When Al1 B2 O6 Sc1 (space group R-3) is calculated with a fit to the RPA's screening (on r²SCAN's bands), the inverse range of the screening is 1.51 Å⁻¹.
We ran a fit to the RPA's screening (on r²SCAN's bands) on Mg4 O5 Zn1 (space group C2/m) and found that its inverse range of the screening is 1.47 Å⁻¹.
We ran a fit to the RPA's screening (on r²SCAN's bands) on Bi3NbO7 (space group C2221) and found that its inverse range of the screening is 1.32 Å⁻¹.
We ran a fit to the RPA's screening (on r²SCAN's bands) on Cd1 Mg2 Se4 Zn1 (space group I-42m) and found that its inverse range of the screening is 1.17 Å⁻¹.
We ran a fit to the RPA's screening (on r²SCAN's bands) on orthorhombic MoO3 and found that its inverse range of the screening is 1.37 Å⁻¹.
When Ba1 Hf1 O6 Sr1 Zr1 (space group F-43m) is calculated with a fit to the RPA's screening (on r²SCAN's bands), the inverse range of the screening is 1.42 Å⁻¹.
We ran a fit to the RPA's screening (on r²SCAN's bands) on O6 Ti1 Zr2 (space group P2_1/c) and found that its inverse range of the screening is 1.43 Å⁻¹.
We ran a fit to the RPA's screening (on r²SCAN's bands) on BaSnO3 (space group R-3) and found that its inverse range of the screening is 1.37 Å⁻¹.
When Al4CO4 (space group Cmc21) is calculated with a fit to the RPA's screening (on r²SCAN's bands), the inverse range of the screening is 1.32 Å⁻¹.
We ran a fit to the RPA's screening (on r²SCAN's bands) on Ca1 O5 Sr4 (space group I4/m) and found that its inverse range of the screening is 1.38 Å⁻¹.
When As3 Mg2 P1 Sn2 (space group C2) is calculated with a fit to the RPA's screening (on r²SCAN's bands), the inverse range of the screening is 1.14 Å⁻¹.
When Y2Si3O3N4 (space group P21) is calculated with a fit to the RPA's screening (on r²SCAN's bands), the inverse range of the screening is 1.42 Å⁻¹.
When Cd2 Te3 Zn1 (space group Imm2) is calculated with a fit to the RPA's screening (on r²SCAN's bands), the inverse range of the screening is 1.13 Å⁻¹.
When Cd1 Mg2 Se3 (space group Cc) is calculated with a fit to the RPA's screening (on r²SCAN's bands), the inverse range of the screening is 1.15 Å⁻¹.
When O40 Si7 Sn1 Zn16 (space group Cm) is calculated with a fit to the RPA's screening (on r²SCAN's bands), the inverse range of the screening is 1.32 Å⁻¹.
When sphalerite-type CdSe is calculated with a fit to the RPA's screening (on r²SCAN's bands), the inverse range of the screening is 1.17 Å⁻¹.